First-principles data

HSE06-D3(BJ)//r2SCAN+rVV10 run on β-Ga2O3(010) slab with a fluorinated surface holding 11.6 F per nm², reaction Ga* + 3 F* + CF3COOH(g) → Ga vacancy + GaF2(CF3COO)(g) + HF(g) at a top Ga atom (originally bonded to 3 F and 2 O), 1.37 nm² cell (remark: r2SCAN+rVV10 missed its lab check on which materials etch; the surface is metastable, as it has a lower form) finished: total reaction energy per atom removed = 4.04 eV
ωB97M-V//r2SCAN+rVV10 run on α-AlF3(01-12) with one added AlF3 unit, reaction Al* + 3 F* + 3 H2O(g) → Al(OH)3(g) + 3 HF(g) at the added Al atom (originally bonded to 5 F), 1.92 nm² cell (remark: r2SCAN+rVV10 missed its lab check on which materials etch) finished: total reaction energy per atom removed = 4.72 eV
r2SCAN+rVV10 run on (100) ScF3 at the fivefold site, reaction Sc* + 3 F* + 2 CH3SH(g) → Sc vacancy + ScF(SCH3)2(g) + 2 HF(g) at a top Sc atom (originally bonded to 5 F), 1.62 nm² cell (remark: this method missed its lab check on which materials etch; includes a rearrangement of the surface; the vacancy's form may be peculiar to r2SCAN+rVV10) finished: total reaction energy per atom removed = 7.24 eV
ωB97M-V//r2SCAN+rVV10 run on Sc2O3(s) (space group Ia-3), etch reaction 1/2 Sc2O3(s) + 3 CF3COOH(g) → Sc(CF3COO)3(g) + 1.5 H2O(g) (remark: only r2SCAN+rVV10 has a lab check's verdict) finished: total reaction energy per atom removed = 0.83 eV
HSE06-D3(BJ)//r2SCAN+rVV10 run on MnCl2(s) (space group R-3m), etch reaction MnCl2(s) + 2 PEt3(g) → MnCl2(PEt3)2(g) (remark: only r2SCAN+rVV10 has a lab check's verdict) finished: total reaction energy per atom removed = -0.11 eV
HSE06-D3(BJ)//r2SCAN+rVV10 run on CaF2(111), reaction Ca* + 2 F* + Zn(C2H5)2(g) → Ca vacancy + CaF(C2H5)(g) + ZnF(C2H5)(g) at a top Ca atom (originally bonded to 7 F), 1.52 nm² cell (remark: r2SCAN+rVV10 missed its lab check on which materials etch) finished: total reaction energy per atom removed = 8.06 eV
rev-vdW-DF2//r2SCAN+rVV10 run on bare CoO(100) surface, reaction Co* + 2 HCl(g) + 2 pyridine(g) → Co vacancy holding 2 H + CoCl2(py)2(g) (py = pyridine) at a top Co atom (originally bonded to 5 O), 1.42 nm² cell (remark: not checked against measurements; a structure isn't fully relaxed; its electronic state is in doubt) finished: total reaction energy per atom removed = -3.00 eV
RPBE//r2SCAN+rVV10 run on ZrO2(-111) (monoclinic, fluorinated surface, 18.0 F/nm²), reaction Zr* + 4 F* + 2 Htfac(g) → Zr vacancy + ZrF2(tfac)2(g) + 2 HF(g) (tfac = trifluoroacetylacetonate) at a top Zr atom (originally bonded to 6 F; already out on the surface, 6.4 Å from its lattice site), in a rebuilt form of the surface, 1.33 nm² cell (remark: r2SCAN+rVV10 missed its lab check on which materials etch; the surface has many rebuilt forms, and lower ones may exist; the surface is metastable, as it has a lower form) finished: total reaction energy per atom removed = 1.34 eV
RPBE//r2SCAN+rVV10 run on fluorinated Y2O3(111) surface of the bixbyite phase at a F coverage of 3.1 nm⁻², reaction Y* + 3 F* + 3 SiH4(g) → Y vacancy + YH3(g) + 3 SiH3F(g) at a top Y atom (originally bonded to 3 O and 3 F), 1.94 nm² cell (remark: r2SCAN+rVV10 missed its lab check on which materials etch) finished: total reaction energy per atom removed = 10.29 eV
r2SCAN+rVV10 run on HfF4(100) with an extra HfF4 formula unit, reaction Hf* + 4 F* + 4 H2(g) → HfH4(g) + 4 HF(g) at the added Hf atom (originally bonded to 6 F), 1.52 nm² cell (remark: this method missed its lab check on which materials etch) finished: total reaction energy per atom removed = 11.74 eV
r2SCAN+rVV10 run on LaCl3 (10-10), reaction La* + 3 Cl* + Hacnac(g) → La vacancy + LaCl2(acnac)(g) + HCl(g) (acnac = 4-iminopent-2-en-2-olate) at a top La atom (originally bonded to 8 Cl), 1.96 nm² cell (remark: this method missed its lab check on which materials etch) finished: total reaction energy per atom removed = 4.69 eV
rev-vdW-DF2//r2SCAN+rVV10 run on CoCl2(10-14) with an extra CoCl2 formula unit, reaction Co* + 2 Cl* + 2 C2H6(g) → Co(C2H5)2(g) + 2 HCl(g) at the added Co atom (originally bonded to 4 Cl), 1.49 nm² cell (remark: r2SCAN+rVV10 missed its lab check on which materials etch; another spin state is close in energy; its electronic state is in doubt) finished: total reaction energy per atom removed = 4.48 eV
HSE06-D3(BJ)//r2SCAN+rVV10 run on ZnF2(110), reaction Zn* + 2 F* + Hdmae(g) → Zn vacancy + ZnF(dmae)(g) + HF(g) (dmae = 2-dimethylaminoethoxide) at a top Zn atom (originally bonded to 5 F), 1.65 nm² cell (remark: r2SCAN+rVV10 missed its lab check on which materials etch) finished: total reaction energy per atom removed = 3.29 eV
rev-vdW-DF2//r2SCAN+rVV10 run on CuCl(s) (space group F-43m), etch reaction CuCl(s) + CH3CN(g) → CuCl(CH3CN)(g) (remark: only r2SCAN+rVV10 has a lab check's verdict) finished: total reaction energy per atom removed = 0.23 eV
r2SCAN+rVV10 run on PbF2(111) in the β phase, reaction Pb* + 2 F* + HCl(g) → Pb vacancy + PbFCl(g) + HF(g) at a top Pb atom (originally bonded to 7 F), 1.35 nm² cell (remark: this method missed its lab check on which materials etch; may include a rearrangement of the surface; the vacancy's form may be peculiar to r2SCAN+rVV10) finished: total reaction energy per atom removed = 2.45 eV
RPBE//r2SCAN+rVV10 run on (01-12) GaF3 at the fivefold site, reaction Ga* + 3 F* + 2 CH3SH(g) → Ga vacancy + GaF(SCH3)2(g) + 2 HF(g) at a top Ga atom (originally bonded to 5 F), 2.01 nm² cell (remark: r2SCAN+rVV10 missed its lab check on which materials etch) finished: total reaction energy per atom removed = 1.94 eV
rev-vdW-DF2//r2SCAN+rVV10 run on CuCl2 (001), reaction Cu* + 2 Cl* + iPrOH(g) → Cu vacancy + CuCl(OiPr)(g) + HCl(g) at a top Cu atom (originally bonded to 4 Cl), 1.67 nm² cell (remark: r2SCAN+rVV10 missed its lab check on which materials etch; a lower magnetic state may exist; its electronic state is in doubt) finished: total reaction energy per atom removed = 3.23 eV
RPBE//r2SCAN+rVV10 run on YF3(s) (space group Pnma), etch reaction YF3(s) + HBr(g) → YF2Br(g) + HF(g) (remark: only r2SCAN+rVV10 has a lab check's verdict) finished: total reaction energy per atom removed = 2.62 eV
rev-vdW-DF2//r2SCAN+rVV10 run on fluorinated In2O3(111) surface of the bixbyite phase at a F coverage of 3.4 nm⁻², reaction In* + 3 F* + 3 H2O(g) → In vacancy + In(OH)3(g) + 3 HF(g) at a top In atom (originally bonded to 3 O and 3 F), 1.78 nm² cell (remark: r2SCAN+rVV10 missed its lab check on which materials etch) finished: total reaction energy per atom removed = 6.32 eV
RPBE//r2SCAN+rVV10 run on Ni(s) (space group Fm-3m), etch reaction Ni(s) + 2 CO(g) → Ni(CO)2(g) (remark: not checked against measurements) finished: total reaction energy per atom removed = -0.22 eV
r2SCAN+rVV10 run on NiF2(s) (space group P42/mnm), etch reaction NiF2(s) + HCOOH(g) → NiF(HCOO)(g) + HF(g) finished: total reaction energy per atom removed = 3.24 eV
RPBE//r2SCAN+rVV10 run on Fe(s) (space group Im-3m), etch reaction Fe(s) + 2 HCl(g) + N2H4(g) → FeCl2(N2H4)(g) + H2(g) (remark: only r2SCAN+rVV10 has a lab check's verdict) finished: total reaction energy per atom removed = -0.45 eV
r2SCAN+rVV10 run on fluorinated (110)-oriented rutile SnO2 with a surface fluorine concentration of 9.3 atoms nm⁻², reaction Sn* + 4 F* + 3 SiBr4(g) → Sn vacancy + SnFBr3(g) + 3 SiFBr3(g) at a top Sn atom (originally bonded to 5 O and 1 F), 1.29 nm² cell (remark: this method missed its lab check on which materials etch; sensitive to the slab's thickness) finished: total reaction energy per atom removed = 2.63 eV
RPBE//r2SCAN+rVV10 run on CdF2(111), reaction Cd* + 2 F* + H2(g) → Cd vacancy + CdHF(g) + HF(g) at a top Cd atom (originally bonded to 7 F), 1.50 nm² cell (remark: r2SCAN+rVV10 missed its lab check on which materials etch) finished: total reaction energy per atom removed = 2.34 eV